Computed values

At the r2SCAN+rVV10 level, TlNb₂PS₁₀ (space group Pc, No. 7) shows an average QTAIM charge of Tl of 0.69 e, an average QTAIM charge of Nb of 1.72 e, an average QTAIM charge of P of 1.69 e and an average QTAIM charge of S of -0.58 e.
According to r2SCAN+rVV10, Rb₂LaInBr₆ (space group P2₁/c, No. 14) has an average QTAIM charge of Rb of 0.86 e, an average QTAIM charge of La of 2.00 e, an average QTAIM charge of In of 0.75 e and an average QTAIM charge of Br of -0.74 e.
According to r²SCAN, Mg3CrRh4 (space group P4/mmm) has an average QTAIM charge of Mg of 1.58 e, an average QTAIM charge of Cr of 0.95 e and an average QTAIM charge of Rh of -1.43 e.
At the r²SCAN level, FeCoIr (space group I4mm, No. 107) shows an average QTAIM charge of Fe of 0.57 e, an average QTAIM charge of Co of 0.18 e and an average QTAIM charge of Ir of -0.76 e.
According to r²SCAN, Nb₄Ni₂C (space group Fd3̄m, No. 227) has an average QTAIM charge of Nb of 0.95 e, an average QTAIM charge of Ni of -0.93 e and an average QTAIM charge of C of -1.96 e.
At the r2SCAN+rVV10 level, Na₃P₃O₉·6H₂O (space group P1̄, No. 2) shows an average QTAIM charge of Na of 0.90 e, an average QTAIM charge of H of 0.62 e, an average QTAIM charge of P of 3.85 e and an average QTAIM charge of O of -1.45 e.
According to r²SCAN, YNi₂Ga₃ (space group P6/mmm, No. 191) has an average QTAIM charge of Y of 1.69 e, an average QTAIM charge of Ni of -0.66 e and an average QTAIM charge of Ga of -0.13 e.
At the r2SCAN+rVV10 level, K2ZnSn2Se6 (space group P4/ncc) shows an average QTAIM charge of K of 0.82 e, an average QTAIM charge of Zn of 0.80 e, an average QTAIM charge of Sn of 1.29 e and an average QTAIM charge of Se of -0.84 e.
At the r2SCAN+rVV10 level, C₂₄H₂₂CuN₄O₈ (space group P1̄, No. 2) shows an average QTAIM charge of N of -1.34 e, an average QTAIM charge of H of 0.18 e, an average QTAIM charge of Cu of 1.16 e, an average QTAIM charge of C of 0.43 e and an average QTAIM charge of O of -1.25 e.
According to r²SCAN, ZrVFe (space group Amm2, No. 38) has an average QTAIM charge of Zr of 1.18 e, an average QTAIM charge of V of -0.10 e and an average QTAIM charge of Fe of -1.08 e.
At the r²SCAN level, NH4AgBr3 (space group P-4m2) shows an average QTAIM charge of Ag of 0.66 e, an average QTAIM charge of N of -1.13 e, an average QTAIM charge of H of 0.49 e and an average QTAIM charge of Br of -0.50 e.
At the r²SCAN level, dolomite-type SrSn(BO₃)₂ (space group R3̄, No. 148) shows an average QTAIM charge of Sr of 1.70 e, an average QTAIM charge of Sn of 2.67 e, an average QTAIM charge of B of 2.42 e and an average QTAIM charge of O of -1.53 e.
At the r²SCAN level, Zr₃NiAl₃Si₂ (space group P6̄2m, No. 189) shows an average QTAIM charge of Zr of 1.37 e, an average QTAIM charge of Ni of -3.02 e, an average QTAIM charge of Al of 1.25 e and an average QTAIM charge of Si of -2.42 e.
According to r²SCAN, NiCu6Au (space group P4/mmm) has an average QTAIM charge of Ni of -0.07 e, an average QTAIM charge of Cu of 0.11 e and an average QTAIM charge of Au of -0.57 e.
According to r²SCAN, Cu₄GaAl (space group C2/m, No. 12) has an average QTAIM charge of Cu of -0.41 e, an average QTAIM charge of Ga of 0.04 e and an average QTAIM charge of Al of 1.61 e.
According to r2SCAN+U, CdNi₂TeO₆ (space group R3, No. 146) has an average QTAIM charge of Cd of 1.38 e, an average QTAIM charge of Ni of 1.34 e, an average QTAIM charge of Te of 3.35 e and an average QTAIM charge of O of -1.23 e.
According to r2SCAN+rVV10, K₂YUS₄ (space group P2/m, No. 10) has an average QTAIM charge of K of 0.80 e, an average QTAIM charge of Y of 2.01 e, an average QTAIM charge of U of 1.93 e and an average QTAIM charge of S of -1.39 e.
According to r2SCAN+U+rVV10, KCaMnBr₅ (space group C2/c, No. 15) has an average QTAIM charge of K of 0.87 e, an average QTAIM charge of Ca of 1.57 e, an average QTAIM charge of Mn of 1.32 e and an average QTAIM charge of Br of -0.75 e.
At the r2SCAN+U level, monoclinic Li₂V₂(PO₄)₃ shows an average QTAIM charge of Li of 0.91 e, an average QTAIM charge of V of 2.21 e, an average QTAIM charge of P of 3.91 e and an average QTAIM charge of O of -1.50 e.
According to r²SCAN, Ti3Mn2Ga (space group P4/mmm) has an average QTAIM charge of Ti of 1.17 e, an average QTAIM charge of Mn of -1.23 e and an average QTAIM charge of Ga of -1.04 e.
According to r2SCAN+rVV10, CsTlNbBr₆ (space group C2/c, No. 15) has an average QTAIM charge of Cs of 0.87 e, an average QTAIM charge of Tl of 0.68 e, an average QTAIM charge of Nb of 1.98 e and an average QTAIM charge of Br of -0.59 e.
According to r2SCAN+rVV10, YInTe₂ (space group Amm2, No. 38) has an average QTAIM charge of Y of 1.76 e, an average QTAIM charge of In of 0.31 e and an average QTAIM charge of Te of -1.04 e.
At the r2SCAN+rVV10 level, PbCd₂Cl₆ (space group P3̄1m, No. 162) shows an average QTAIM charge of Pb of 1.38 e, an average QTAIM charge of Cd of 1.23 e and an average QTAIM charge of Cl of -0.64 e.
According to r²SCAN, BaSr₃Pd₂O₄F₄ (space group P4mm, No. 99) has an average QTAIM charge of Ba of 1.60 e, an average QTAIM charge of Sr of 1.66 e, an average QTAIM charge of Pd of 0.78 e, an average QTAIM charge of O of -1.17 e and an average QTAIM charge of F of -0.86 e.